DFT results

Q: What does r²SCAN+rVV10 give for the reaction N-Ti(NMe2)3* + NH3 → N-Ti(NH2)(NMe2)2* + HNMe2 (co-reactant's ligand exchange; following N-H* + Ti(NMe2)4 → N-Ti(NMe2)3* + HNMe2; the grafted Ti is bonded to one NH of the surface) on β-phase Si3N4(0001) with surface group densities of 6.0 nm⁻² (NH2) and 6.0 nm⁻² (NH) (1.50 nm² cell)?
A: The length of the new Ti-N bond in the product is 1.91 Å.